{"formula": "Rb3NbO8", "sg": "I-42m, No. 121", "case": "neutral missing Rb atom (v_{Rb}) (8-fold site), 24-atom cell", "xc": "DFT-PBEsol", "total spin magnetic moment of the cell [Bohr magnetons]": 0.999, "largest local magnetic moment (spin contribution) [Bohr magnetons]": 0.098}
{"formula": "m-hafnium(IV) oxide", "case": "neutral missing Hf atom (v_{Hf}), 24-atom cell", "xc": "DFT-PBE", "total spin magnetic moment of the cell [Bohr magnetons]": 4, "largest local magnetic moment (spin contribution) [Bohr magnetons]": 0.773}
{"formula": "Li2Se", "sg": "Immm", "case": "Zn substituting for Li, under +0.5% of biaxial strain in the (110) plane, 12.5% Zn", "xc": "r2SCAN+D3(BJ)", "remark": "doubtful: the moment doesn't fit the electron count, so bands are partly filled on this k-mesh", "total spin magnetic moment of the cell [Bohr magnetons]": 0.765, "largest local magnetic moment (spin contribution) [Bohr magnetons]": 0.205}
{"formula": "titanium(IV) oxide (TiO2)", "sg": "Cmmm, No. 65", "case": "Bi substitutional on Ti (Bi_{Ti}) (site 2 of 2), under +3% of biaxial strain in the (110) plane, 1 in 8", "xc": "DFT-PBEsol", "remark": "doubtful", "total spin magnetic moment of the cell [Bohr magnetons]": 0.477, "largest local magnetic moment (spin contribution) [Bohr magnetons]": 0.083}
{"formula": "MgZn2O3", "sg": "Cmc21, No. 36", "case": "N substitutional on O (N_{O}) (site 2 of 3), 16.7% N", "xc": "DFT (LDA)", "remark": "doubtful", "total spin magnetic moment of the cell [Bohr magnetons]": 0.226, "largest local magnetic moment (spin contribution) [Bohr magnetons]": 0.096}
{"formula": "In4AlPAs4", "sg": "Cm", "case": "neutral Al interstitial, 30-atom cell", "xc": "DFT-PBE", "remark": "doubtful: the moment doesn't fit the electron count, so bands are partly filled on this k-mesh", "total spin magnetic moment of the cell [Bohr magnetons]": 0.556, "largest local magnetic moment (spin contribution) [Bohr magnetons]": 0.017}
{"formula": "zinc-blende ZnS", "sg": "F-43m", "case": "neutral Zn vacancy, 32-atom cell", "xc": "DFT-PBE", "remark": "doubtful: the moment doesn't fit the electron count, so bands are partly filled on this k-mesh", "total spin magnetic moment of the cell [Bohr magnetons]": 0.889, "largest local magnetic moment (spin contribution) [Bohr magnetons]": 0.091}
{"formula": "rhombohedral C3S", "case": "Cu substitutional on Ca (Cu_{Ca}) (site 3 of 3), 1 in 9", "xc": "DFT-PBE", "total spin magnetic moment of the cell [Bohr magnetons]": 1, "largest local magnetic moment (spin contribution) [Bohr magnetons]": 0.518}
{"formula": "ZrTi3O8", "sg": "C222, No. 21", "case": "neutral missing O atom (v_{O}) (site 2 of 3), 36-atom cell", "xc": "DFT-PBE", "remark": "doubtful: the moment doesn't fit the electron count, so bands are partly filled on this k-mesh", "total spin magnetic moment of the cell [Bohr magnetons]": 1.335, "largest local magnetic moment (spin contribution) [Bohr magnetons]": 0.165}
{"formula": "Na2SrCdSb2", "sg": "Pmc21, No. 26", "case": "neutral missing Sb atom (v_{Sb}) (next to 2 Cd, 6 Na and 1 Sr), 24-atom cell", "xc": "AM05", "remark": "doubtful", "total spin magnetic moment of the cell [Bohr magnetons]": 0.332, "largest local magnetic moment (spin contribution) [Bohr magnetons]": 0.022}
{"formula": "GaAl4P4As", "sg": "Cm, No. 8", "case": "neutral missing Al atom (v_{Al}) (site 4 of 4), 30-atom cell", "xc": "DFT-PBE", "remark": "doubtful: the moment doesn't fit the electron count, so bands are partly filled on this k-mesh", "total spin magnetic moment of the cell [Bohr magnetons]": 2.036, "largest local magnetic moment (spin contribution) [Bohr magnetons]": 0.239}
{"formula": "WMoS4", "sg": "P-6m2", "case": "Sb substituting for Mo, under +2.25% of biaxial strain in the (0001) plane, 11.1% Sb", "xc": "PBE+D3(BJ)", "remark": "doubtful", "total spin magnetic moment of the cell [Bohr magnetons]": 0.356, "largest local magnetic moment (spin contribution) [Bohr magnetons]": 0.031}
{"formula": "rock-salt magnesium monosulfide", "case": "Sb substitutional on S (Sb_{S}), 1 in 27", "xc": "DFT-PBE", "total spin magnetic moment of the cell [Bohr magnetons]": 0.999, "largest local magnetic moment (spin contribution) [Bohr magnetons]": 0.243}
{"formula": "InGaP2", "sg": "P3m1, No. 156", "case": "neutral missing P atom (v_{P}) (next to 3 Ga and 1 In), 36-atom cell", "xc": "PBE+D3", "remark": "doubtful", "total spin magnetic moment of the cell [Bohr magnetons]": 0.186, "largest local magnetic moment (spin contribution) [Bohr magnetons]": 0.027}
{"formula": "Ga4TeSe3", "sg": "P3m1, No. 156", "case": "Br substitutional on Se (Br_{Se}) (site 6 of 6), 1 in 18", "xc": "DFT (LDA)", "remark": "doubtful", "total spin magnetic moment of the cell [Bohr magnetons]": 0.000, "largest local magnetic moment (spin contribution) [Bohr magnetons]": 0.000}
{"formula": "Ge2Si", "sg": "P3m1, No. 156", "case": "In substitutional on Ge (In_{Ge}) (site 6 of 8), 12.5% In", "xc": "DFT-PBE", "remark": "doubtful", "total spin magnetic moment of the cell [Bohr magnetons]": 0.143, "largest local magnetic moment (spin contribution) [Bohr magnetons]": 0.036}